Compound	Symmetry	System	experimental value	Method	Result
orthorhombic Bi$_3$Hf$_4$Sb$_5$	No. 42	-	-	HSE06 hybrid DFT	theoretical band gap 0.00 eV
chalcopyrite cadmium germanium diphosphide	No. 122	Si atom occupying a P lattice site, doped with 25% silicon	undoped CdGeP2 (chalcopyrite, I-42d): band gap = 1.72 eV (298 K, direct)	HSE06 hybrid DFT	theoretical largest gap near E$_F$ 0.761 eV; theoretical E$_{gap}$ (HOMO-LUMO) 0.000 eV